compound	system	theory	remark	standard deviation over samples of the formation energy at the most stable site, charge +1 [eV]	s.d. across samples of the lowest-energy-site defect formation energy (charge state -1, hydride-only data for charge state -1) [eV]
H interstitial in 3:1:2 (In:Hf:Zn) amorphous In-Hf-Zn oxide	electron chemical potential at the CBM, ½H2 as the reservoir	HSE06 hybrid DFT	a learned potential made the glass; not checked against measurements	0.19	0.19
hydrogen interstitial (H_i) in amorphous SnO2	electron chemical potential at the CBM, ½H2 as the reservoir	HSE06 (relaxed in HSE06)	a learned potential made the glass; not checked against measurements	0.12	0.24